Calculated properties

AlGa4InSb6 (Pm, No. 6), neutral Al_Sb defect (site 5 of 6), calculated in a cell of 24 atoms; r²SCAN; calculated widest gap near the Fermi level 0.354 eV; calculated gap between filled and empty levels 0.000 eV
sphalerite (zinc monosulfide), W_Zn defect, sublattice concentration 1/16; r²SCAN; calculated widest gap near the Fermi level 2.259 eV; calculated gap between filled and empty levels 0.549 eV; vs measured: undoped ZnS (β, F-43m): band gap 3.54 eV (300 K)